First-principles data

PBE gives HfZrGe2O8 (space group No. 6) a Ge–neighbour distance averaged over the 5 closest atoms of 1.864 Å.